DFT results

Within DFT-r2SCAN, AgCd₃ (#194) is found to have a magnetic moment per atom of 0.0 μB/atom.
Within DFT-r2SCAN, HfNiGa (#189) is found to have a magnetic moment per atom of 0.0 μB/atom.
Within r²SCAN+rVV10, InGe₂Te (#164) is found to have a magnetic moment per atom of 0.0 μB/atom.
Sr₃Nb₃Mo₄Se₁₄F₃ (#174) was studied in DFT-r2SCAN, where its magnetic moment per atom equals 0.0 μB/atom.
MgVO₂ (#141) was studied in r²SCAN+U, where its magnetic moment per atom equals 0.0 μB/atom.
Within DFT-r2SCAN, Li₃UO₃N (#44) is found to have a magnetic moment per atom of 0.0 μB/atom.
TbBiO₃ (#148) was studied in DFT-HSE06 (remark: 4f moments left out), where its magnetic moment per atom equals 0.0 μB/atom.
Bi2(SeO3)2(SeO4) (C2/c) was studied in DFT-HSE06, where its magnetic moment per atom equals 0.0 μB/atom.
Within DFT-HSE06, Ca3Si2C2 (Cmcm) is found to have a magnetic moment per atom of 0.0 μB/atom.
Within HSEsol, CaLu₂O₄ (#227) is found to have a magnetic moment per atom of 0.0 μB/atom.
Within DFT-r2SCAN, FeO₂ (#141) is found to have a magnetic moment per atom of 0.0 μB/atom.
Within r²SCANh, GeTe (R-3m) is found to have a magnetic moment per atom of 0.0 μB/atom.
Bi₂Sn₂Se₅ (#164) was studied in DFT-r2SCAN, where its magnetic moment per atom equals 0.0 μB/atom.
Within r²SCAN+rVV10, Cs₄SiTe₄ (#218) is found to have a magnetic moment per atom of 0.0 μB/atom.
Within DFT-r2SCAN, LiMo₃N₄ (#160) is found to have a magnetic moment per atom of 0.0 μB/atom.
MgSi(BO₃)₂ (#148) was studied in DFT-r2SCAN, where its magnetic moment per atom equals 0.0 μB/atom.